DFT results

| crystal | case | functional | remark | initial-state C 1s BE with the defect minus that without it, for one atom 0.0 Å from the defect center [eV] | initial-state C 1s BE with the defect minus that without it, for one atom 1.7 Å from the defect center [eV] | defect-induced ΔEB(Si 2p) (initial state, averaged over 3 atoms 1.9 Å from the defect center) [eV] | defect-induced ΔEB(C 1s) (initial state, averaged over 6 atoms 3.3 Å from the defect center) [eV] | defect-induced ΔEB(O 1s) (initial state, averaged over 2 atoms 3.5 Å from the defect center) [eV] | initial-state Si 2p BE with the defect minus that without it, for one atom 3.5 Å from the defect center [eV] |
|---|---|---|---|---|---|---|---|---|---|
| SiO2 on the polar faces of 4H-SiC (model 2) | C dangling bond (backed by three Si, a C adatom over a second-layer C) (charge +1; at the interface at the Si face (0001) of 4H-SiC; nearest its centre are C at 0.0 Å, C at 1.7 Å and Si at 1.9 Å) in a stack | PBEsol on HSE06 geometries | atoms' shifts narrowly missed their lab check; one small model of the interface | 1.83 | 2.25 | 0.98 | 0.60 | 0.43 | 1.29 |